* rhombohedral InO3Tl (R-3, no. 148): r2SCAN CBM effective mass 0.12 mₑ
* K2Ac2IrO7 (R-3c): r2SCAN CBM effective mass 4.60 mₑ
* orthorhombic Ba2KNpS5 (Immm, no. 71): r²SCAN+rVV10 CBM effective mass 3.10 mₑ
* orthorhombic gallium fluoride (Cmcm, no. 63): r2SCAN CBM effective mass 0.52 mₑ
* rhombohedral CaCl6In2Sn (R3, no. 146): r²SCAN+rVV10 CBM effective mass 1.60 mₑ
* gordonite (MgAl2(PO4)2(OH)2·8H2O): r2SCAN CBM effective mass 0.51 mₑ
* triclinic Sm(IO3)3·2H2O (P-1, no. 2): r²SCAN+rVV10 CBM effective mass 2.20 mₑ
* C20H30N4O10 (P-1): r²SCAN+rVV10 CBM effective mass 12.00 mₑ